Simulation summary

* TaNbCo5Ni in P4/mmm, Cu replacing Co (Cu_Co) (next to 8 Co and 4 Nb), 1 in 20: GGA-PBEsol substitution energy E_sub 0.44 eV
* HfNi7As2 in I4/mmm, (100) surface, 7.4 Å film: GGA-PBEsol work function 4.50 eV
* B5P2AsSb2 in R3m, Sn replacing Sb (Sn_Sb) (site 2 of 2), 1 in 6: HSE theoretical highest occupied to lowest unoccupied eigenvalue gap 0.000 eV
* LaHS2 in P21/m, (010) surface, 13.2 Å film: HSEsol ionization potential (IP) 6.18 eV
* Ag2ZnIn2S5 in Cm, (010) surface, 6.0 Å film: PBEsol+D3 EA 4.77 eV
* MgSn7O8 in Amm2, 2D sheet, 2 layers: r²SCAN+D3(BJ) energy of cleavage 0.48 J/m²
* Mg2Cd2Zn3O7 in R3m, neutral Cd vacancy (site 2 of 2), 42-atom cell: GGA-PBEsol (remark: doubtful: the moment doesn't fit the electron count, so bands are partly filled on this k-mesh) net μ_spin per cell 1.76 μB, maximum spin magnetic moment on a single atom 0.383 μB
* LiCa2ReO6 in C2/m, neutral O vacancy (2-fold site), 40-atom cell: r²SCAN (remark: doubtful) maximum spin magnetic moment on a single atom 0.388 μB
* HfZr2ZnP in Cmc21: BLYP DOS within ~0.4 eV of E_F 0.734 states/eV per atom
* ordered AgTe0.25Se0.25S1.5 in P1: HSE energy relative to the composition-weighted average of Ag2TeS3 and Ag2SeS3 in their Cc forms 2.066 meV atom⁻¹
* MgZn5B2N6 in I4/mmm: DFT-LDA DOS within ~0.4 eV of E_F 0.050 states/eV per atom
* Ge8Si5C3 in Cm, neutral Ge on the C site (Ge_C) (site 1 of 3), 48-atom cell, from the pure elements: r²SCAN E_form -1.80 eV
* ZrMoO4 in I41/amd, Ti substituting for Zr, 1 in 4: HISS theoretical widest DOS gap near the Fermi level E_F 3.088 eV, theoretical highest occupied to lowest unoccupied eigenvalue gap 3.088 eV, net μ_spin per cell 8 μB, maximum spin magnetic moment on a single atom 1.451 μB
* Ga3Al4P2As5 in R3m, Ge replacing As (Ge_As) (site 1 of 5), 1 in 15: r²SCAN substitution energy E_sub 1.51 eV
* Cs2CaCd2S4(010) in C2/m, 4.2 Å film: HSE12 theoretical band-gap energy 3.05 eV
* CoNiGe in Pmc21: DFT-LDA theoretical band-gap energy 0.00 eV
* MnHg7S8 in P-4m2, far pair: WC theoretical highest occupied to lowest unoccupied eigenvalue gap 0.000 eV
* La3Pt2Ge4 in C2/m: r²SCAN ΔH_f -1.13 eV per atom
* niobium nitride (NbN) in P-62m, Ta replacing Nb (Ta_Nb) (3-fold site), 1 in 18: r²SCAN DOS within ~0.4 eV of E_F 0.136 states/eV per atom
* Pd3Cu2(001) in P4/mmm, 9.0 Å film: GGA-PBEsol surface energy σ 1.88 J/m²
* ZrCu4Al8 in Immm, neutral Al vacancy (V_Al) (14-fold site), 26-atom cell: HISS DOS within ~0.4 eV of E_F 0.226 states/eV per atom
* titanium monosulfide (TiS) in P-6m2, N replacing S (N_S), 1 in 18: HSE (remark: doubtful: it includes the strain energy of another functional's geometry) substitution energy E_sub 1.59 eV
* WAlO4 in C2/m, Mo replacing Al (Mo_Al), 1 in 8: PBEsol+SOC (remark: doubtful: the run may have ended in a false, metastable or unconverged electronic or spin state) net μ_spin per cell 0.225 μB, maximum spin magnetic moment on a single atom 0.092 μB, maximum magnitude of the site-projected orbital moment 0.055 μB
* SrZnO2 in Cmcm: HSE06+BSE 589 nm refractive index with excitonic contributions included 2.064
* BaSrCdHg3 in R3m: PET-OMAD-S (machine-learned potential) isotropic shear modulus μ (Hill approximation) 10.85 GPa, Hill-averaged Young's modulus 29.46 GPa, highest zone-center phonon frequency of the computed cell 123.1 1/cm, energy relative to the composition-weighted average of BaSrHg4 and BaSrCd4 in their F-43m forms -13.09 meV atom⁻¹, isotropic Poisson ratio (VRH) 0.358, polycrystalline longitudinal elastic wave velocity v_l 2.278 km/s
* Ni2Cu in I41/amd, (101) surface, 10.3 Å film: r²SCAN+rVV10 work function 4.69 eV
* Ba4GeBr4 in C2/m, neutral Ba vacancy (V_Ba) (next to 5 Br and 1 Ge), 27-atom cell: PBE0-1/3 (remark: doubtful) theoretical widest DOS gap near the Fermi level E_F 1.704 eV, theoretical highest occupied to lowest unoccupied eigenvalue gap 1.704 eV, net μ_spin per cell 2 μB, maximum spin magnetic moment on a single atom 0.382 μB
* Hf2ZrCr2N5 in R-3m, neutral interstitial N (N_i), 40-atom cell: HISS net μ_spin per cell 22.11 μB, maximum spin magnetic moment on a single atom 2.604 μB
* Sn8Ge4Pb3Si in Pm: PET-OMat-S (machine-learned potential) mean atomic volume 33.4 Å^3/atom
* In2AlP2Sb in Cm, Sn replacing Sb (Sn_Sb), 1 in 5: optB88-vdW (remark: doubtful) net μ_spin per cell 0.000 μB, maximum spin magnetic moment on a single atom 0.000 μB
* Rb2PoCl6(101) in I4/m, 17.9 Å film: HSEsol EA 3.12 eV
* Ca4RhAg3(10-10) in R-3m, 7.3 Å film: DFT-LDA work function 2.52 eV